Formula & System & Functional & Remark & Result \\
\hline
splitting of CCC(C)CCHCO* into co-products CHCC(C)CC* and CO* on the (10-11) face of ruthenium & - & rev-vdW-DF2 & not checked against measurements & ΔEr (each adsorbed species calculated separately) -0.67 eV \\
the reaction NH3* → NH2* + H* on Mo(110) precovered with 1.1 PhEt per nm² & 1.75 nm² cell, PhEt: ethylbenzene & rev-vdW-DF2 & not checked against measurements & ΔEr (each adsorbed species calculated separately) -0.87 eV \\
Ti(NH)* ⟶ Ti* + NH* dissociation on the mixed N/Ti-terminated (100) facet of TiN & - & optB88-vdW//rev-vdW-DF2 & this method puts whole depositions too far uphill & ΔEr (each adsorbed species calculated separately) 1.97 eV \\
bare (110) face of tungsten & reaction C6H6N* + H2O → aniline + OH* at a full inhibitor layer of aniline (bound by aniline → C6H6N* + ½ H2; 2.0 per nm²), 1.48 nm² surface unit cell & optB88-vdW//r2SCAN+rVV10 & r2SCAN+rVV10 missed its lab check on layers' densities and losses & E(adsorbed products) − E(separated reactants) -1.08 eV; net reaction energy with reactants and products at infinite separation 1.14 eV; product desorption energy 2.23 eV \\
a-SiO2 slab with 4.1 surface OH per nm² & reaction O-H* + HfCp(NMe2)3 → O-Hf(C5H5)(NMe2)2* + HNMe2 (HfCp(NMe2)3 = (cyclopentadienyl)tris(dimethylamido)hafnium) at a full inhibitor layer of butylphosphonic acid (bound by BuPO3H2 + OH* → PC4H10O3* + H2O; 3.4 per nm²), 1.45 nm² surface unit cell & optB88-vdW//r2SCAN+rVV10 & not checked against measurements; one patch of a glass that a learned potential made; the separated products may be too high; the slab has a lower form & net reaction energy with reactants and products at infinite separation 0.09 eV \\
dissociation of adsorbed AlHI into adsorbed AlI and H on the Al/Ni-terminated NiAl(110) surface & - & r2SCAN+rVV10//rev-vdW-DF2 & this method puts whole depositions too far uphill & ΔEr (each adsorbed species calculated separately) -0.21 eV \\
a-HfO2 slab with 6.7 surface OH per nm² & reaction O-H* + Hf(MeCp)2Me(OMe) → O-Hf(MeCp)2Me* + MeOH (Hf(MeCp)2Me(OMe) = methoxo(methyl)bis(methylcyclopentadienyl)hafnium) at a full inhibitor layer of acetic acid (bound by AcOH + OH* → C2H3O2* + H2O; 6.7 per nm²), less one molecule per cell,, 1.19 nm² surface unit cell & HSE06-D3(BJ)//r2SCAN+rVV10 & not checked against measurements; a surface atom is drawn up, over an unknown barrier; one patch of a glass that a learned potential made; other bonds change too & net reaction energy with reactants and products at infinite separation 0.19 eV \\
reaction Mo(N(CH3)2)2(NH)* → Mo(N(CH3)2)2N* + H* on Mo/N-terminated β-Mo2N(001) & - & optB88-vdW//rev-vdW-DF2 & this method puts whole depositions too far uphill & ΔEr (each adsorbed species calculated separately) -0.45 eV \\
AlH(CH3)2F* ⟶ AlH(CH3)2* + F* at the Al-terminated (110) facet of γ-phase TiAl & - & rev-vdW-DF2 & this method puts whole depositions too far uphill & ΔEr (each adsorbed species calculated separately) 0.27 eV \\
reaction Ir(CH2CHCHCH2)(Cp)* → Ir(CH2CHCHCH2)* + (Cp)* on Ir(111) & - & r2SCAN+rVV10//rev-vdW-DF2 & this method puts whole depositions too far uphill & ΔEr (each adsorbed species calculated separately) -3.22 eV \\
bare Cu(111) & reaction Hf(OiPr)4 → C12H27HfO4* + H* (by C-H scission; Hf(OiPr)4 = tetraisopropoxohafnium), 1.48 nm² cell & RPBE//r2SCAN+rVV10 & not checked against measurements & E(adsorbed products) − E(separated reactants) 1.98 eV \\
H-terminated Si(110) & reaction SiHSiH3(g) + H* → SiH2(SiH3)* (insertion in a surface bond) at a surface Si atom, surface cell area 1.25 nm² & ωB97M-V//r2SCAN+rVV10 & not checked against measurements; a structure isn't fully relaxed & energy of reaction, from isolated reactants to product -2.69 eV \\
β-Si3N4(0001) with 6.0 OH and 6.0 NH per nm² & reaction Ru(dmbd)(CO)3 → Ru(dmbd)(CO)2* + CO (Ru(dmbd)(CO)3 = tricarbonyl(2,3-dimethylbutadiene)ruthenium), 1.50 nm² cell & ωB97M-V//r2SCAN+rVV10 & not checked against measurements; the slab has a lower form & E(adsorbed products) − E(separated reactants) 0.36 eV; net reaction energy with reactants and products at infinite separation 0.56 eV; product desorption energy 0.20 eV \\